pristine monoclinic HfO$_2$(-111), C atom (bonded to O and Co, and to O of the surface) of intact adsorbed CoCp(CO)2, θ = 0.76 nm⁻²
functional: r²SCAN on r²SCAN+rVV10 geometries
ground-state q$_{Bader}$(C): 1.28 e

amorphous Al2O3 with 7.2 OH per nm², C atom (bonded to O and 3 C; one of 4 alike) of intact adsorbed Hf(OtBu)4, coverage 0.45 per nm²
functional: r²SCAN on r²SCAN+rVV10 geometries
remark: one small patch, and a learned potential made the glass; the surface is metastable, as it has a lower form; partly dissociated, with a bond stretched by over 18%; a bond of the surface opens
ground-state q$_{Bader}$(C): 0.61 e
atoms-in-molecules (AIM) charge on C with the core vacancy present and its charge counted: -0.48 e
Bader electrons gained by the adsorbate upon core-hole creation (overestimates the charge transfer): 0.09
CLS_max − CLS_min for C 1s over like atoms (initial state): 0.56 eV

0.25 ML O(hcp)/Ru(0001)-(2×2), C atom (bonded to H, 2 C and Pt) of intact adsorbed Pt(MeCp)Me3, θ = 0.99 nm⁻²
functional: r²SCAN on r²SCAN+rVV10 geometries
remark: partly dissociated, with a bond stretched by over 18%
ground-state q$_{Bader}$(C): -0.06 e
atoms-in-molecules (AIM) charge on C with the core vacancy present and its charge counted: -1.09 e
Bader electrons gained by the adsorbate upon core-hole creation (overestimates the charge transfer): 0.90

(101) surface of α-cristobalite SiO$_2$ bearing 2.4 trimethylsiloxy and 2.4 OH groups per square nanometer, C atom (in a molecule with no bond to the surface; bonded to 3 H and C; one of 6 alike) of intact adsorbed W(NtBu)2(NMe2)2, θ = 0.61 nm⁻²
functional: r²SCAN on r²SCAN+rVV10 geometries
remark: one of several forms of this termination
ground-state q$_{Bader}$(C): 0.01 e
atoms-in-molecules (AIM) charge on C with the core vacancy present and its charge counted: -1.08 e
Bader electrons gained by the adsorbate upon core-hole creation (overestimates the charge transfer): 0.04
CLS_max − CLS_min for C 1s over like atoms (initial state): 0.25 eV

hydroxylated anatase TiO$_2$(001) slab with 4.7 terminally bound OH per nm² of surface, C atom (bonded to 3 H and N; one of 8 alike) of intact adsorbed Hf(NMe2)4, θ = 0.78 nm⁻²
functional: r²SCAN on r²SCAN+rVV10 geometries
remark: the real surface's full reconstruction is left out; at best metastable, as a reacted form is lower
ground-state q$_{Bader}$(C): 0.40 e
atoms-in-molecules (AIM) charge on C with the core vacancy present and its charge counted: -0.76 e
Bader electrons gained by the adsorbate upon core-hole creation (overestimates the charge transfer): 0.22
CLS_max − CLS_min for C 1s over like atoms (initial state): 0.73 eV

OH-terminated m-ZrO$_2$(001) (7.5 bridging OH nm⁻²), C atom (in C2H3O2; bonded to 2 O and C) of reacted acetic acid (split into C2H3O2 (on Zr) and H (on O)), θ = 0.93 nm⁻²
functional: r²SCAN on r²SCAN+rVV10 geometries
remark: other products may be lower; less sure, as electrons probably drifted into a level that the hole pulls down
atoms-in-molecules (AIM) charge on C with the core vacancy present and its charge counted: 0.48 e
Bader electrons gained by the adsorbate upon core-hole creation (overestimates the charge transfer): 0.20

adsorbate-free 4H-SiC(11-20) surface, surface C atom (bonded to 3 Si, and to C of the adsorbate; 0.1 Å above the adsorbate-free surface's top heavy atom) beside intact adsorbed pyridine, θ = 0.93 nm⁻²
functional: r²SCAN on r²SCAN+rVV10 geometries
ground-state q$_{Bader}$(C): -2.06 e
atoms-in-molecules (AIM) charge on C with the core vacancy present and its charge counted: -1.99 e

bare, unpassivated (001) surface of the C54 polymorph of TiSi$_2$, C atom (bonded to H and 2 C, and to Ti of the surface; one of 4 alike) of intact adsorbed HfCp(NMe2)3, θ = 0.64 nm⁻²
functional: r²SCAN on r²SCAN+rVV10 geometries
remark: the thin slab distorts; the surface is metastable, as it has a lower form; partly dissociated, with a bond stretched by over 18%; at best metastable, as a reacted form is lower
ground-state q$_{Bader}$(C): -0.21 e
atoms-in-molecules (AIM) charge on C with the core vacancy present and its charge counted: -1.29 e
Bader electrons gained by the adsorbate upon core-hole creation (overestimates the charge transfer): 0.73
CLS_max − CLS_min for C 1s over like atoms (initial state): 0.05 eV